- Cd2SSe [I41/amd]: DFT (PBEsol) energy of formation -0.51 eV per atom
- B2 titanium aluminide: hybrid DFT (HSE06) (remark: doubtful: it includes the strain energy of another functional's geometry) energy of formation -0.32 eV per atom [experiment: TiAl (P4/mmm): formation enthalpy = -75 kJ/mol]
- PdTi$_{2}$Si$_{2}$ [P4/mbm, no. 127]: DFT (r2SCAN) energy of formation -0.82 eV per atom
- Co$_{2}$ZnMnSe$_{4}$ [P$\bar{4}$2m, no. 111]: MACE-MPA-0 (machine-learned potential) (remark: doubtful: it relaxed to a cell whose proportions differ from the given one's by over 8%) energy of formation -0.32 eV per atom
- Hf4AuGeN2 [P-6m2]: DFT (r2SCAN) energy of formation -1.19 eV per atom
- NaSr2AcTe2Se2 [P2/m]: DFT (r2SCAN) energy of formation -2.00 eV per atom
- ordered In$_{0.75}$Al$_{0.25}$P$_{0.5}$Sb$_{0.5}$ [Pmm2, no. 25]: SOGGA energy of formation -0.07 eV per atom
- ZrBi$_{2}$MgO$_{6}$ [R$\bar{3}$, no. 148]: SCAN+rVV10 energy of formation -2.31 eV per atom
- CuZrBa [P4/nmm, no. 129]: r2SCAN+SOC energy of formation 0.12 eV per atom
- ordered Sc$_{0.25}$Ga$_{0.5}$Al$_{0.25}$N [Cmmm, no. 65]: DFT (r2SCAN) energy of formation -0.99 eV per atom
- Zr$_{2}$CSb [R$\bar{3}$m, no. 166]: hybrid DFT (HSE06) (remark: doubtful: it includes the strain energy of another functional's geometry) energy of formation -0.86 eV per atom
- SnZnScMg [F$\bar{4}$3m, no. 216]: hybrid DFT (HSE06) energy of formation -0.24 eV per atom
- Tl$_{2}$BaTe$_{4}$ [Cccm, no. 66]: hybrid DFT (HSE06) energy of formation -0.71 eV per atom
- HfZrCO [R3m]: DFT (PBEsol) energy of formation -1.83 eV per atom
- LaSi2 [P6/mmm]: AM05 (remark: doubtful: it includes the strain energy of another functional's geometry) energy of formation -0.70 eV per atom [experiment: LaSi2 (I41/amd): formation enthalpy = -183 kJ/mol, or -0.633 eV/atom (298 K)]
- CdHgZn5S7 [R3m]: PET-OMAD-S+D3(BJ) (machine-learned potential) energy of formation -0.73 eV per atom
- ZnAu$_{2}$Ni [P4mm, no. 99]: DFT (LDA) (remark: doubtful: it includes the strain energy of another functional's geometry) energy of formation -0.10 eV per atom
- TiTaC$_{2}$ [Pmmn, no. 59]: DFT (LDA) (remark: doubtful: it includes the strain energy of another functional's geometry) energy of formation -0.84 eV per atom
- NiCoFe [I4mm, no. 107]: DFT (PBEsol) energy of formation 0.01 eV per atom
- Ga$_{2}$GeO$_{5}$ [Cmcm, no. 63]: DFT (PBEsol) energy of formation -1.82 eV per atom
- CdZn4Te5 [P3m1]: PET-OMat-S (machine-learned potential) energy of formation -0.46 eV per atom
- SnZnAg$_{2}$ [I$\bar{4}$m2, no. 119]: optB88-vdW energy of formation 0.11 eV per atom
- ordered HgS$_{0.25}$Se$_{0.75}$ [P3m1, no. 156]: PET-OMAD-S (machine-learned potential) energy of formation -0.19 eV per atom
- ScCl2Br [C2/m]: r2SCAN+D3(BJ) energy of formation -2.40 eV per atom